Simulation summary

Calculations on an In atom (bonded to 6 O; 3.82 Å from the defect) at interstitial H (charge -1; as H on metal; nearest metals In at 1.9 Å, In at 2.0 Å, Ga at 2.8 Å, Ga at 3.0 Å and In at 3.5 Å) in In-Ga-Zn oxide (amorphous, 3:2:1 metal atomic ratio) with r²SCAN (remark: not checked against measurements; a learned potential made the glass; the structure isn't a minimum in HSE06; usually not the lowest form at this charge; without the cell's charged background, about 0.2 eV higher per unit of positive charge; with the core hole its sign may differ) yield an In 1s BE shift (initial state only) vs. mean In BE of the defect-free film of -0.01 eV and a ΔE_B(In 1s, initial state) with respect to the same site in the defect-free cell of 0.08 eV.
With r²SCAN, we obtain for an In atom (bonded to 5 O; to 4 O without the defect; 2.67 Å from the defect) at interstitial H (charge +1; as a hydroxyl; nearest metals Zn at 2.6 Å, In at 2.6 Å, In at 2.7 Å, Ga at 3.4 Å and Ga at 3.4 Å) in amorphous InGaZnO4 (cooled at 270 K/ps) (remark: not checked against measurements; a learned potential made the glass; without the cell's charged background, about 0.2 eV higher per unit of positive charge; with the core hole its sign may differ) an In 1s BE shift (initial state only) vs. mean In BE of the defect-free film of 0.45 eV and a ΔE_B(In 1s, initial state) with respect to the same site in the defect-free cell of 0.39 eV.
With r²SCAN, we obtain for an In atom (bonded to 5 O; to 6 O without the defect; 2.67 Å from the defect) at an O vacancy (charge +2; the missing O was bonded to 3 In and 1 Zn; nearest metals Zn at 1.7 Å, In at 2.6 Å, In at 2.7 Å, In at 2.8 Å and Zn at 3.2 Å) in amorphous In-Zn oxide (In:Zn = 1:3) (remark: not checked against measurements; a learned potential made the glass; includes a lasting rearrangement of the glass; without the cell's charged background, about 0.2 eV higher per unit of positive charge; with the core hole its sign may differ) an In 1s BE shift (initial state only) vs. mean In BE of the defect-free film of 0.17 eV and a ΔE_B(In 1s, initial state) with respect to the same site in the defect-free cell of 0.06 eV.
With r²SCAN, we obtain for an In atom (bonded to 5 O; 3.52 Å from the defect) at interstitial H (charge +1; as a hydroxyl; nearest metals In at 2.6 Å, In at 2.6 Å, In at 2.7 Å, Ga at 2.8 Å and Ga at 2.9 Å) in In-Ga-Zn oxide (amorphous, 3:1:2 metal atomic ratio) (remark: not checked against measurements; a learned potential made the glass; without the cell's charged background, about 0.2 eV higher per unit of positive charge; with the core hole its sign may differ) an In 1s BE shift (initial state only) vs. mean In BE of the defect-free film of 0.12 eV and a ΔE_B(In 1s, initial state) with respect to the same site in the defect-free cell of 0.14 eV.
Calculations on an In atom (with a share of the trapped electrons; neighbours O at 2.11, 2.15, 2.16 and 2.16 Å; nearest metal In at 3.05 Å; 1.97 Å from the defect) at an O vacancy (charge 0; the missing O was bonded to 4 In; nearest metals In at 2.0 Å, In at 2.0 Å, In at 2.5 Å, In at 3.0 Å and Zn at 3.4 Å) in amorphous In-Ga-Zn oxide (In:Ga:Zn = 10:1:1) with r²SCAN (remark: not checked against measurements; a learned potential made the glass; it may ionize in a larger cell; with the core hole its sign may differ) yield an In 1s BE shift (initial state only) vs. mean In BE of the defect-free film of 0.17 eV and a ΔE_B(In 1s, initial state) with respect to the same site in the defect-free cell of 0.37 eV.
With r²SCAN, we obtain for an In atom (bonded to 5 O and 1 H; to 5 O without the defect; 2.02 Å from the defect) at interstitial H (charge -1; as H on metal; nearest metals Ga at 1.8 Å, In at 2.0 Å, In at 2.7 Å, In at 3.0 Å and Ga at 3.0 Å) in In-Ga-Zn oxide (amorphous, 2:2:1 metal atomic ratio) (remark: not checked against measurements; a learned potential made the glass; usually not the lowest form at this charge; without the cell's charged background, about 0.2 eV higher per unit of positive charge; with the core hole its sign may differ) an In 1s BE shift (initial state only) vs. mean In BE of the defect-free film of 0.03 eV and a ΔE_B(In 1s, initial state) with respect to the same site in the defect-free cell of -0.19 eV.
Calculations on an In atom (with a share of the trapped electrons; neighbours O at 2.14, 2.21, 2.33 and 2.42 Å; nearest metal Zn at 2.57 Å; 2.78 Å from the defect) at interstitial H (charge -1; as a hydroxyl; nearest metals Ga at 2.5 Å, Ga at 2.6 Å, Zn at 2.6 Å, In at 2.8 Å and Ga at 2.8 Å) in amorphous In-Ga-Zn oxide (In:Ga:Zn = 1:2:1) with r²SCAN (remark: not checked against measurements; a learned potential made the glass; it may ionize in a larger cell; metals trap two of the electrons, and in HSE06 such forms are almost never as stable as charge +1; without the cell's charged background, about 0.2 eV higher per unit of positive charge; with the core hole its sign may differ) yield an In 1s BE shift (initial state only) vs. mean In BE of the defect-free film of -0.18 eV and a ΔE_B(In 1s, initial state) with respect to the same site in the defect-free cell of -0.18 eV.
Calculations on an In atom (bonded to 5 O; 3.41 Å from the defect) at interstitial H (charge +1; as a hydroxyl; nearest metals In at 2.6 Å, In at 2.7 Å, In at 2.8 Å, In at 2.9 Å and In at 3.1 Å) in non-crystalline In2O3 with r²SCAN (remark: not checked against measurements; a learned potential made the glass; without the cell's charged background, about 0.2 eV higher per unit of positive charge; with the core hole its sign may differ) yield an In 1s BE shift (initial state only) vs. mean In BE of the defect-free film of 0.39 eV and a ΔE_B(In 1s, initial state) with respect to the same site in the defect-free cell of 0.08 eV.
With r²SCAN, we obtain for an In atom (bonded to 5 O; 3.83 Å from the defect) at interstitial H (charge -1; as H on metal; nearest metals In at 1.8 Å, In at 2.2 Å, Ga at 2.6 Å, In at 2.8 Å and In at 3.4 Å) in In-Ga-Zn oxide (amorphous, 3:1:1 metal atomic ratio) (remark: not checked against measurements; a learned potential made the glass; usually not the lowest form at this charge; includes a lasting rearrangement of the glass; without the cell's charged background, about 0.2 eV higher per unit of positive charge; with the core hole its sign may differ) an In 1s BE shift (initial state only) vs. mean In BE of the defect-free film of -0.13 eV and a ΔE_B(In 1s, initial state) with respect to the same site in the defect-free cell of 0.05 eV.
Calculations on an In atom (bonded to 5 O; to 6 O without the defect; 3.77 Å from the defect) at interstitial H (charge -1; as a hydroxyl; nearest metals Ga at 2.4 Å, Ga at 2.6 Å, Zn at 2.6 Å, In at 2.7 Å and In at 2.8 Å) in amorphous In-Ga-Zn oxide (In:Ga:Zn = 5:1:3) with r²SCAN (remark: not checked against measurements; a learned potential made the glass; it may ionize in a larger cell; metals trap two of the electrons, and in HSE06 such forms are almost never as stable as charge +1; includes a lasting rearrangement of the glass; without the cell's charged background, about 0.2 eV higher per unit of positive charge; with the core hole its sign may differ) yield an In 1s BE shift (initial state only) vs. mean In BE of the defect-free film of -0.19 eV and a ΔE_B(In 1s, initial state) with respect to the same site in the defect-free cell of -0.62 eV.
With r²SCAN, we obtain for an In atom (bonded to 5 O; 3.71 Å from the defect) at an O vacancy (charge +2; the missing O was bonded to 4 In; nearest metals In at 2.2 Å, In at 2.2 Å, In at 2.7 Å, In at 3.4 Å and In at 3.7 Å) in In-Ga-Zn oxide (amorphous, 4:1:1 metal atomic ratio) (remark: not checked against measurements; a learned potential made the glass; includes a lasting rearrangement of the glass; without the cell's charged background, about 0.2 eV higher per unit of positive charge; with the core hole its sign may differ) an In 1s BE shift (initial state only) vs. mean In BE of the defect-free film of 0.31 eV and a ΔE_B(In 1s, initial state) with respect to the same site in the defect-free cell of -0.22 eV.
Calculations on an In atom (bonded to 4 O; to 6 O without the defect; 2.56 Å from the defect) at an O vacancy (charge +2; the missing O was bonded to 3 In and 1 Zn; nearest metals In at 2.1 Å, Zn at 2.5 Å, In at 2.6 Å, In at 2.6 Å and In at 3.5 Å) in amorphous ternary oxide containing indium and zinc in a mole ratio of 1 to 1 with r²SCAN (remark: not checked against measurements; a learned potential made the glass; includes a lasting rearrangement of the glass; without the cell's charged background, about 0.2 eV higher per unit of positive charge; with the core hole its sign may differ) yield an In 1s BE shift (initial state only) vs. mean In BE of the defect-free film of 0.08 eV and a ΔE_B(In 1s, initial state) with respect to the same site in the defect-free cell of 0.13 eV.